Simulation summary

compound & space group & theory & remark & result \\
\hline
Ti$_{2}$N$_{2}$O & Fmmm & PBEsol & doubtful: it relaxed to a cell whose proportions differ from the given one's by over 8% & static permittivity 32.8 \\
SrBa$_{5}$Te$_{2}$Se$_{4}$ & C2/m & BEEF-vdW & - & volume 39.0 Å³ per atom \\